InAl(PO4)2 (space group C2/m) by r2SCAN → net moment 0.0 μB per atom
PdGeAs (space group P2_13) by r2SCAN → net moment 0.0 μB per atom
Ir3PdSb4 (space group P6_3/mmc) by r2SCAN → net moment 0.0 μB per atom
Cd5Zn(SH)S5Cl (space group Pmn2_1) by r2SCAN+rVV10 → net moment 0.0 μB per atom
Ni4Cu4GaAl7 (space group P-43m) by r2SCAN → net moment 0.0 μB per atom
HfCl2 (space group P6_3/mmc) by r2SCAN+D4 → net moment 0.0 μB per atom
MgGeV2O8 (space group P-4) by HSE06 → net moment 0.0 μB per atom
HfMo2O8 (space group P4/nnc) by r2SCAN → net moment 0.0 μB per atom
ordered Mg0.2Zn0.8O (space group Cmc2_1) by HSE06 → net moment 0.0 μB per atom
V2Mo3Te10 (space group C2/m) by r2SCAN+D4 → net moment 0.0 μB per atom
Ag15Al16RhSe24S8 (space group P1) by r2SCANh (remark: the magnetic order is undecided) → net moment 0.0 μB per atom
Ca2HfTiO6 (space group P21/c) by r2SCAN → net moment 0.0 μB per atom